Computed values

Within r²SCAN+rVV10, CrCeBa3S6 (R-3c) is found to have a mean Bader atomic volume of barium of 26.1 Å³, a mean Bader atomic volume of cerium of 21.1 Å³, a mean Bader atomic volume of chromium of 10.1 Å³ and a mean Bader atomic volume of sulfur of 29.4 Å³. Within r2SCAN, Ni2Zr3 (Immm) is found to have a principal EFG component V_zz at the Ni site of 7.55 ×10²¹ V/m², an asymmetry parameter of the electric field gradient at Ni of 0.02, a Ni quadrupolar coupling constant C_Q (absolute value) of 29.6 MHz and a highest-frequency Ni NQR line of 14.8 MHz. FeSr3N3 (P63/m) was studied in r2SCAN, where its maximum sphere-projected spin moment equals 1.69 μB. Within r2SCAN, UAsSe (P4/nmm) is found to have a DOS at the Fermi level of 0.54 per eV per atom. Within r2SCAN, GaAg3Ba (Fmm2) is found to have a shortest Ag–Ga distance of 2.62 Å and a shortest Ba–Ag distance of 3.45 Å. Co2La2Te (P63/mmc) was studied in r2SCAN, where its μ_0M_s equals 0.21 T and its electron spin polarisation at ε_F equals 26 %. thallium cadmium fluoride (R3c) was studied in r2SCAN, where its shortest Cd–F distance equals 2.22 Å and its shortest Tl–F distance equals 2.79 Å. LaAg2Zn4 (I4/mmm) was studied in r2SCAN, where its electron occupation of the 5d subshell per lanthanum atom equals 3.1, its La 5d-band center vs. E_F (occupied states) equals -2.53 eV, its electron occupation of the 4f subshell per lanthanum atom equals 0.2, its La 4f-band center vs. E_F (occupied states) equals -1.51 eV, its electron occupation of the 4d subshell per silver atom equals 9.8 and its Ag 4d-band center vs. E_F (occupied states) equals -5.11 eV. Within r2SCAN, Mg2Al (C2/m) is found to have a shortest Al–Al distance of 2.85 Å and a shortest Mg–Al distance of 2.94 Å. Within r²SCAN+rVV10, PaCuTlSe3 (Cmcm) is found to have a mean Bader atomic volume of thallium of 29.7 Å³, a mean Bader atomic volume of copper of 14.4 Å³, a mean Bader atomic volume of protactinium of 20.9 Å³ and a mean Bader atomic volume of selenium of 30.9 Å³. Zn3CuPd2Hf3 (P-62m) was studied in r2SCAN, where its DOS at the Fermi level equals 0.69 per eV per atom. SnZnMg14 (P-6m2) was studied in r2SCAN, where its unscreened plasma energy of the conduction electrons equals 5.45 eV, its lowest unscreened intraband plasma energy over electric-field directions equals 5.28 eV, its energy of the lowest-lying plasmon equals 11.38 eV, its −Re(ε)/Im(ε) at a wavelength of 633 nm equals 2.3, its total solar absorptance of an opaque surface equals 13 % and its visible light transmittance of a 10 nm film equals 19 %. Within r²SCAN+rVV10, C5H6N2 (P212121) is found to have a hole effective mass along the c axis of 5.0 mₑ and a m_h* (∥ a) of 5.6 mₑ. NaTlF2 (P4/nmm) was studied in r²SCAN+rVV10, where its energy above the hull (EAH) equals 62 meV/atom, its E_coh per atom equals 3.69 eV per atom, its ρ_calc equals 6.65 g/cc and its formation energy with SOC equals -2.330 eV per atom. Within r2SCAN, In5Pt2Sr (Immm) is found to have an interband ε_2 at 0.5 eV of 31, an interband ε_2 at 0.75 eV of 33, an interband ε_2 at 1 eV of 37, an interband ε_2 at 1.25 eV of 38, an interband ε_2 at 1.5 eV of 37 and an interband ε_2 at 2 eV of 22. Within r²SCAN shifted to the HSE06 gap, Ag5RbS3 (P-62c) is found to have an ordinary refractive index at 589 nm of 2.89 and a RI at 589 nm (along c) of 2.92.